Calculated properties

compound, symmetry, system, method, magnetic moment of Al [μB]
cubic cobalt, "Fm-3m, No. 225", "solute Al on the (111) surface, Al dopant occupying a surface Co lattice site in the middle of the terrace, one dopant per 7.3 Å step length, non-reconstructed (332) vicinal slab, 11.3 Å terraces, close-packed B-step with a triangular microfacet", RPBE on rescaled PBEsol geometries, 0.1